Simulation summary

At the PBE level, Ga1 Si3 Zr2 [C2/m] shows a mean distance from the Ga site to its 8 nearest neighbours of 2.785 Å.